Calculated properties

Al<sub>8</sub>C<sub>3</sub>N<sub>4</sub> (No. 166), Si at the Al position (SiAl) (next to 3 C), with 12.5% silicon | DFT-PBEsol | electronic DOS in a window of about ±0.4 eV centered on the Fermi energy 0.135 states/eV per atom
Cs2AgRhF6 (Fm-3m) | hybrid DFT (HSE06) | computed minimum vertical band gap 3.738 eV